Simulation summary

TiSi2 in Cmcm, interstitial Pt; DFT (r2SCAN) (remark: not checked against measurements); solution energy (against bulk Pt): 1.15 eV
bare Ag(111), ordered monolayer of the alkyne C10H18 (R-C≡CH → RCC* + ½ H2, R = octyl), 4.63 molecules per nm², 1 per cell; rev-vdW-DF2 (remark: this kind of calculation missed its lab check; such tilts were far too large); tilt of the tails from the surface normal: 39 degrees
amorphous Ga-Zn oxide (Ga:Zn = 1:5), Ga atom (bonded to 4 O at 1.83 to 1.89 Å), defect-free, quenched sample 4; r²SCAN with semicore states (remark: such values missed their lab check; a learned potential made the glass); quadrupole coupling C_Q of ⁷¹Ga: 16.6 MHz
a free-standing (111) film of 6 cation layers cut from polar orthorhombic (Pca21) ZrO2, polar axis c, 1×2 cell, with 2 × (OH⁻ added on the positive face and H⁺ added on the negative face), doped with 2 Al for Zr and 1 O vacancy per 92 Å² cell, dopants in the outermost cation layer at the polarization's negative face; PBEsol on r²SCAN+rVV10 geometries (remark: not checked against measurements; includes a lasting rearrangement of the host; sensitive to the arrangement of H); change on doping in the vacuum-level step (polarization's positive face minus polarization's negative face): -0.13 eV
fluorinated TiO2 anatase (001) carrying 4.7 atop F per square nanometre, after each of 3.1 O per square nanometre was replaced by 2 F, lateral cell area of 1.28 nm²; r²SCAN+rVV10 (remark: a rebuilt layer, which a real surface needn't reach); shift of the vacuum level from the unmodified surface (against the potential deep in the slab): 0.25 eV
β-SiC, C_{Si}-C_{Si} associate, energetically preferred configuration in each charge state; hybrid DFT (HSE06) (remark: a charge isn't stable at this strain; not checked against measurements); change in formation energy at a hydrostatic volume change of -1.5% (charge +1, Fermi level at the valence band top): -351 meV; change in formation energy at -2% biaxial strain in the (001) plane in the most favourable orientation (charge +1, Fermi level at the valence band top): -606 meV
the aqueous cleavage of the Si-O bond of SiF3-OSn(OH)3 (a cluster model of a silicate of Sn) by HF, 3 further explicit waters, etchant at 1 mol/L, associative path; ωB97M-V/SMD//B3LYP-D4 (remark: this method missed its lab check; includes the metal's uptake of water; the metal may hold too few waters; forms with a further bridge, which can be much lower, were left out); Gibbs energy of the reactant complex relative to the separated reactants (25 °C): -43.5 kJ/mol; Gibbs energy of the first transition state relative to the separated reactants (Si-F forms and H transfer, 25 °C): -26.8 kJ/mol; Gibbs energy of the first intermediate relative to the separated reactants (adduct, 25 °C): -52.3 kJ/mol; Gibbs energy of the second transition state relative to the separated reactants (2 H transfers, 25 °C): -29.1 kJ/mol; Gibbs energy of the second intermediate relative to the separated reactants (adduct, 25 °C): -45.5 kJ/mol; Gibbs energy of the third transition state relative to the separated reactants (Si-O forms, 25 °C): -34.5 kJ/mol
β-Si3N4(0001) surface with 6.0 NH2 and 6.0 NH groups per nm², etch step (*N)2SiF2 + HF(g) + NH3(g) → (*N)SiF3 + *NH + NH3(g) (HF breaking the Si-N back bond, with NH3 as the proton's relay; once the site has reacted with 1 HF; the site also has a dative bond to *NH2), lateral cell area of 1.50 nm²; r²SCAN+rVV10; length of the new Si-F bond in the product: 1.68 Å; length of the new N-H bond in the product: 1.01 Å
TiAlN2 in I41/amd, Pd migration by the vacancy mechanism, an ordered alloy, on N's site, paired with a vacancy of N; optB86b-vdW on r²SCAN geometries (remark: the same calculation in r2SCAN missed its lab check); activation energy of diffusion at a fixed vacancy concentration: 2.57 eV
(101) face of alpha-cristobalite SiO2 with 2.4 O-bound trimethylsilyl groups and 2.4 OH groups per square nanometre, C atom (in a molecule with no bond to the surface; bonded to 3 H and C; one of 3 alike) of intact adsorbed (3-aminopropyl)triethoxysilane, adsorbed at a surface density of 0.61 × 10¹⁴ per cm²; HSE06 ΔSCF on r²SCAN+rVV10 geometries (remark: its lab check passed, but had no case like this; one of several forms of this termination); core-level C 1s binding energy (from the vacuum level of the adsorbate-free surface, calibrated to one measured line): 290.06 eV
Mg3CdTe4 in P-43m, In_{Mg}, atomically ordered alloy; DD-RSH-CAM (remark: a charge may not be stable; this method missed its lab check on levels); zero phonon line (hole capture at charge 0): 2.63 eV; relaxation energy (hole capture at charge 0): 0.47 eV; mean phonon energy (hole capture at charge 0): 18 meV; lower bound on the Huang Rhys factor (hole capture at charge 0): 26.4; classical barrier to nonradiative capture (hole capture at charge 0): 2.48 eV; emission peak if radiative (hole capture at charge 0): 2.16 eV
non-crystalline Ga-Zn oxide of metal composition Ga:Zn = 1:1, O atom (bonded to 2 Ga and 2 Zn; 2.51 Å from the defect) at interstitial H (charge -1; as H on metal; nearest metals Zn at 1.7 Å, Ga at 1.8 Å, Zn at 2.6 Å, Ga at 2.7 Å and Zn at 2.7 Å); LAK on r²SCAN geometries (remark: such values missed their lab check; a learned potential made the glass; usually not the lowest form at this charge); quadrupole coupling C_Q of ¹⁷O: 3.14 MHz